DFT results

Formula & Space group & Method & K$_{0}$ [GPa] \\
\hline
monoclinic HfZr$_{2}$GeO$_{8}$ & C2/m, No. 12 & PBEsol & 214 \\
cubic ordered Mg$_{0.5}$Zn$_{0.5}$Zr$_{3}$O & Fm$\bar{3}$m, No. 225 & PBEsol+U & 135 \\
monoclinic PdSnSeS$_{2}$ & C2/m, No. 12 & rVV10 & 31 \\
Sr4SnGeO8 & C2/m & rigid-ion Morse (force field) & 121 \\